DFT results

According to r2SCAN, P on Sb's site at the Sb core of the 30° Shockley partial in GaSb in F-43m (Burgers vector 1/6⟨112⟩, line along ⟨110⟩, glide plane (111), core structure: glide set, with its core atoms paired along the line, one defect per 17.3 Å of line) (remark: this method missed its lab check in Si) has an Eb to the dislocation (Eb > 0 attractive), EF − E_VBM = 0.09 eV of 0.27 eV and an Eb to the dislocation (Eb > 0 attractive), EF − E_VBM = 0.36 eV of 0.27 eV.
At the HSE06 on r2SCAN geometries level, C vacancy at the Si-type core of the Frank partial of vacancy character in carborundum (SiC) in P6₃mc, No. 186 (4H polytype, b = 1/4[0001], line direction ⟨11-20⟩, fault plane (0001), lowest-energy core found, one defect every 12.3 Å along the line) (remark: the same calculation in r2SCAN missed its lab check in Si; may include the metastable core's own relaxation) shows a defect–dislocation interaction energy at EF = Eg/2 above the VBM, attraction counted as positive, charge 0 at the core and +2 in bulk of 2.73 eV, an Eb to the dislocation (q = +2, Eb > 0 attractive) of 1.80 eV, an Eb to the dislocation (q = +1, Eb > 0 attractive) of 2.47 eV and an Eb to the dislocation (q = 0, Eb > 0 attractive) of 2.94 eV.
At the r2SCAN level, Ti interstitial at the perfect 60° dislocation in elemental silicon (Si) in Fd3̄m, No. 227 (Burgers vector 1/2⟨110⟩, line along ⟨110⟩, glide plane (111), core structure: glide set, with a 5/7 ring and its core atoms paired along the line, one defect per 15.4 Å of line) (remark: this method missed its lab check; the clean dislocation would itself be charged) shows an Eb to the dislocation (q = +1, Eb > 0 attractive) of 0.36 eV.
At the HSE06 on r2SCAN geometries level, Ga on P's site at the In core of the 30° Shockley partial in InP in F-43m (Burgers vector 1/6⟨112⟩, line along ⟨110⟩, glide plane (111), core structure: glide set, with its core atoms paired along the line, one defect per 16.7 Å of line) (remark: the same calculation in r2SCAN missed its lab check in Si) shows a binding energy to the dislocation, positive if they attract, Fermi level 65% of the way up the gap, charge 0 at the core and -1 in the bulk of 1.32 eV and an Eb to the dislocation (q = 0, Eb > 0 attractive) of 1.42 eV.
At the r2SCAN level, Mn substituting for Al at the Al core of a 30° Shockley partial in aluminium arsenide (AlAs) in F4̄3m, No. 216 (Burgers vector 1/6⟨112⟩, line along ⟨110⟩, glide plane (111), core structure: glide set, with its core atoms paired along the line, one defect per 16.1 Å of line) (remark: this method missed its lab check in Si; includes the potential of a charged line, which depends on the cell) shows a defect–dislocation interaction energy at EF = Eg/2 above the VBM, attraction counted as positive, charge +1 at the core and -1 in bulk of 0.46 eV, an Eb to the dislocation (q = +1, Eb > 0 attractive) of 1.84 eV and an Eb to the dislocation (q = -1, Eb > 0 attractive) of 0.06 eV.
At the r2SCAN level, Ni_i at the Ga core of the perfect 60° dislocation in gallium monoarsenide (GaAs) in F4̄3m, No. 216 (Burgers vector 1/2⟨110⟩, line along ⟨110⟩, glide plane (111), core structure: glide set, with a 5/7 ring and a single period, one defect per 16.0 Å of line) (remark: this method missed its lab check in Si) shows an Eb to the dislocation (Eb > 0 attractive), EF − E_VBM = 0.16 eV of 0.84 eV and an Eb to the dislocation (Eb > 0 attractive), EF − E_VBM = 0.72 eV of 0.85 eV.
At the dielectric-dependent r2SCAN hybrid on r2SCAN geometries level, manganese on the gallium site at the undissociated basal-plane screw dislocation in gallium mononitride (GaN) in P6₃mc, No. 186 (Burgers vector 1/3⟨11-20⟩, line along ⟨11-20⟩, core structure: shuffle set, in the middle of a six-membered ring, one defect per 12.7 Å of line) (remark: the same calculation in r2SCAN missed its lab check in Si) shows an Eb to the dislocation (q = 0, Eb > 0 attractive) of 1.29 eV.
At the r2SCAN level, C on As's site at the As core of the 30° Shockley partial in BAs in F-43m (Burgers vector 1/6⟨112⟩, line along ⟨110⟩, glide plane (111), core structure: glide set, with its core atoms paired along the line, one defect per 13.5 Å of line) (remark: this method missed its lab check in Si; the clean dislocation would itself be charged; includes the potential of a charged line, which depends on the cell) shows an Eb to the dislocation (q = -1, Eb > 0 attractive) of 0.85 eV.
At the r2SCAN level, nitrogen interstitial at the 90° Shockley partial in germanium (Ge) in Fd3̄m, No. 227 (Burgers vector 1/6⟨112⟩, line along ⟨110⟩, glide plane (111), core structure: glide set, with the double-period reconstruction, one defect per 16.1 Å of line) (remark: this method missed its lab check in Si; the core shifts or is rebuilt, so it depends on the defects' spacing) shows an Eb to the dislocation (Eb > 0 attractive), EF − E_VBM = 0.02 eV of 1.73 eV and an Eb to the dislocation (Eb > 0 attractive), EF − E_VBM = 0.24 eV of 1.90 eV.
According to RPBE on PBEsol geometries, substitutional Pd on the Ta site at the 1/2⟨111⟩ screw dislocation in elemental tantalum (Ta) in Im3̄m, No. 229 (b = 1/2⟨111⟩, line direction ⟨111⟩, defect spacing of 8.5 Å along the line) (remark: the same calculation in r2SCAN missed its lab check; only the best place tried, as it's hardly bound or is repelled) has a binding energy to the dislocation (positive = attractive) of -0.04 eV.
According to r2SCAN, Si substituting for P at the Ga core of a 30° Shockley partial in gallium monophosphide (GaP) in F4̄3m, No. 216 (Burgers vector 1/6⟨112⟩, line along ⟨110⟩, glide plane (111), core structure: glide set, with its core atoms paired along the line, one defect per 15.4 Å of line) (remark: this method missed its lab check in Si; includes the potential of a charged line, which depends on the cell) has an Eb to the dislocation (q = -1, Eb > 0 attractive) of 0.14 eV.
According to dielectric-dependent r2SCAN hybrid on r2SCAN geometries, P substituting for S at the Zn core of a 30° Shockley partial in zinc(II) sulfide (ZnS) in F4̄3m, No. 216 (Burgers vector 1/6⟨112⟩, line along ⟨110⟩, glide plane (111), core structure: glide set, unreconstructed, one defect per 15.2 Å of line) (remark: the same calculation in r2SCAN missed its lab check in Si; includes the potential of a charged line, which depends on the cell) has an Eb to the dislocation (q = -1, Eb > 0 attractive) of 0.89 eV.
At the HSE06 on r2SCAN geometries level, interstitial Zn at the Al core of the 30° Shockley partial in AlP in F-43m (Burgers vector 1/6⟨112⟩, line along ⟨110⟩, glide plane (111), core structure: glide set, with its core atoms paired along the line, one defect per 15.5 Å of line) (remark: the same calculation in r2SCAN missed its lab check in Si) shows an Eb to the dislocation (q = 0, Eb > 0 attractive) of 1.29 eV.
At the RPBE on PBEsol geometries level, interstitial Mo at the ⟨100⟩ edge dislocation in Mo in Im-3m (Burgers vector ⟨100⟩, line along ⟨011⟩, glide plane (011), one defect per 8.9 Å of line) (remark: the same calculation in r2SCAN missed its lab check in other metals; may not be converged with the cell's size) shows a binding energy to the dislocation (positive = attractive) of 7.78 eV.
According to PBEsol, O in an interstitial site at an edge ⟨a⟩ dislocation on the prismatic plane of zirconium (Zr) in P6₃/mmc, No. 194 (b = 1/3⟨11-20⟩, line direction [0001], slip plane (11̄00), one defect per 10.2 Å of dislocation line) (remark: the same calculation in r2SCAN missed its lab check in other metals) has a binding energy to the dislocation (positive = attractive) of 0.09 eV.